Computed values

formula	space group	case	method	remark	result
triclinic Si3C	P-1	Mg dopant on a Si site (Mg_Si) (site 5 of 6), sublattice concentration 1/24	LDA	-	density of states within about 0.4 eV of the Fermi energy 0.165 states/eV per atom
tetragonal Ni6FeCr	P4/mmm	neutral antisite Fe on the Cr sublattice (Fe_Cr), 32-site supercell	r2SCAN	-	density of states within about 0.4 eV of the Fermi energy 0.763 states/eV per atom; DOS spin polarization near EF 2.26 %; total spin moment ms of the cell 40.26 Bohr magnetons; maximum site-projected spin moment 3.238 Bohr magnetons
tetragonal Ni3RuY4	P4/mmm	neutral vacant Ni site (Va_Ni) (site 1 of 2), 32-site supercell	PBEsol	-	density of states within about 0.4 eV of the Fermi energy 0.585 states/eV per atom
monoclinic Bi2CoTi4	C2/c	neutral vacant Bi site (Va_Bi), 28-site supercell	HSE06	-	density of states within about 0.4 eV of the Fermi energy 0.675 states/eV per atom
Ti4C2PSe	P-6m2	Ge substituting for C, 1 in 8	PBEsol	-	density of states within about 0.4 eV of the Fermi energy 0.435 states/eV per atom
1T-TaS2	-	Y dopant on a Ta site (Y_Ta), sublattice concentration 1/9	rVV10	-	density of states within about 0.4 eV of the Fermi energy 0.473 states/eV per atom
orthorhombic Ir2MnHf	Pmmm	neutral antisite Hf on the Ir sublattice (Hf_Ir) (site 2 of 2), 32-site supercell	r2SCAN	-	density of states within about 0.4 eV of the Fermi energy 0.417 states/eV per atom; total spin moment ms of the cell 0.002 Bohr magnetons; maximum site-projected spin moment 3.904 Bohr magnetons
6R-TaSe2	R3m	La substituting for Ta (site 1 of 2), 1 in 8	LDA	doubtful: the cells may differ in a second way, such as a distortion that only some of them made, so their differences needn't come from the stated change	density of states within about 0.4 eV of the Fermi energy 0.489 states/eV per atom
cubic Zn2ZrY	Fm-3m	La dopant on an Y site (La_Y), sublattice concentration 1/8	PBEsol	-	density of states within about 0.4 eV of the Fermi energy 0.886 states/eV per atom
TiPt3Te8	P-3m1	neutral Ti-on-Pt antisite (site 1 of 2), 36-atom cell	optB86b-vdW	-	density of states within about 0.4 eV of the Fermi energy 0.572 states/eV per atom
monoclinic AlZnMg6	C2/m	neutral vacant Mg site (Va_Mg) (next to 2 Al, 8 Mg and 2 Zn), 32-site supercell	mBEEF	-	density of states within about 0.4 eV of the Fermi energy 0.386 states/eV per atom
tetragonal RbO8	P4/mmm	neutral Rb interstitial (Rb_i), 36-site supercell	r2SCAN	-	density of states within about 0.4 eV of the Fermi energy 0.444 states/eV per atom
Fe2Sn13	P-1	-	LDA	-	density of states within about 0.4 eV of the Fermi energy 0.536 states/eV per atom
hexagonal Zn4PdHf	P6/mmm	neutral N in an interstitial position (N_i), 36-site supercell	r2SCAN	-	density of states within about 0.4 eV of the Fermi energy 0.305 states/eV per atom
cubic Co4ZrMg	F-43m	-	r2SCAN	-	density of states within about 0.4 eV of the Fermi energy 0.906 states/eV per atom; DOS spin polarization near EF -48.40 %; maximum site-projected spin moment 1.638 Bohr magnetons
orthorhombic Ga3Pt4YLa2	C222	neutral vacant Pt site (Va_Pt) (site 3 of 3), 30-site supercell	HLE17	doubtful: the average over energy may be far from the value at the Fermi level itself, and can even change the other way	density of states within about 0.4 eV of the Fermi energy 1.238 states/eV per atom
orthorhombic CuAg2Co	Pmm2	Zn dopant on a Cu site (Zn_Cu), sublattice concentration 1/8	r2SCAN	doubtful: the cells may be in different spin or electronic states, so their differences needn't come from the stated change	density of states within about 0.4 eV of the Fermi energy 0.410 states/eV per atom; DOS spin polarization near EF -31.64 %; total spin moment ms of the cell 15.36 Bohr magnetons; maximum site-projected spin moment 2.001 Bohr magnetons
rhombohedral AlLa3N	R-3m	O dopant on a N site (O_N), sublattice concentration 1/7	PBEsol	-	density of states within about 0.4 eV of the Fermi energy 0.585 states/eV per atom
trigonal In2CaGe2	P-3m1	Na dopant on a Ca site (Na_Ca), sublattice concentration 1/6	r2SCAN+SOC	doubtful: the k-mesh, or the interpolation on it, may be too coarse	density of states within about 0.4 eV of the Fermi energy 0.147 states/eV per atom
tetragonal PtPdSi	P4/nmm	-	HSE06	-	density of states within about 0.4 eV of the Fermi energy 0.157 states/eV per atom
tetragonal Bi2Pt7CaP2	I4/mmm	Cu dopant on a Pt site (Cu_Pt) (12-fold site), sublattice concentration 1/14	r2SCAN	-	density of states within about 0.4 eV of the Fermi energy 0.341 states/eV per atom
B2 CuPd	Pm-3m	As dopant on a Pd site (As_Pd), sublattice concentration 1/16	HSE06	doubtful	density of states within about 0.4 eV of the Fermi energy 0.223 states/eV per atom
orthorhombic Ag2K3F7	Ccce	neutral vacant F site (Va_F) (site 2 of 3), 24-site supercell	vdW-DF-cx	-	density of states within about 0.4 eV of the Fermi energy 0.262 states/eV per atom
monoclinic Ni4Pt4Ge5Si3	Cm	Fe dopant on a Ni site (Fe_Ni) (next to 3 Ge and 3 Si), sublattice concentration 1/8	r2SCAN-L	-	density of states within about 0.4 eV of the Fermi energy 0.323 states/eV per atom